4H-SiC, substitutional yttrium on the silicon site, 4H polytype, quasi-cubic (k) Si site, neutral, 1 unpaired electron, 1×10²⁰ cm⁻³, 300 K, RTA by HSE06 (partly with r²SCAN force constants) + T-matrix and Boltzmann transport (remark: the same calculation in r2SCAN missed its lab check; leaves out scattering by the defect's spin or reorientation; rough, as its electronic state depends on the k-points) -> phonon frequency at 50% cumulative lattice thermal conductivity 2.7 THz, phonon MFP Λ at κ_cum/κL = 50% 200 nm
zinc-blende GaSb (F-43m, no. 216), substitutional erbium on the gallium site, charge state 0, off-center Er resembling a vacancy-interstitial pair, defect density 1e20 cm⁻³, RTA at 300 K by PBEsol (partly with r²SCAN force constants) + T-matrix and Boltzmann transport (remark: the same calculation in r2SCAN missed its lab check; from a small supercell, whose images affect the defect strongly; the host's gap nearly or wholly closes in this functional) -> phonon frequency at 50% cumulative lattice thermal conductivity 0.70 THz, phonon MFP Λ at κ_cum/κL = 50% 540 nm
cubic In2O3, nitrogen in an interstitial position, defects of charge +3 at 1×10²⁰ cm⁻³, 300 K, single-mode relaxation time approximation, no scattering by free electrons or holes by HSE06 (partly with r²SCAN force constants) + T-matrix and Boltzmann transport (remark: the same calculation in r2SCAN missed its lab check on dopants that give free carriers; the defect's scattering is probably a little low; rough, as an atom is too loosely held to be harmonic) -> phonon frequency at 50% cumulative lattice thermal conductivity 1.2 THz, phonon MFP Λ at κ_cum/κL = 50% 170 nm
GaInZnO4 (R3m, no. 160), substitutional silver on the indium site, RTA solution at 300 K, ordered approximant, uncharged defects at 1 x 10^20/cm3, 2 unpaired e⁻ per defect by PBEsol (partly with r²SCAN force constants) + T-matrix and Boltzmann transport (remark: the same calculation in r2SCAN missed its lab check; leaves out scattering by the defect's spin or reorientation; the change in the bonds probably reaches beyond the atoms calculated; the real, disordered material conducts heat much less well) -> phonon frequency at 50% cumulative lattice thermal conductivity 1.7 THz, phonon MFP Λ at κ_cum/κL = 50% 180 nm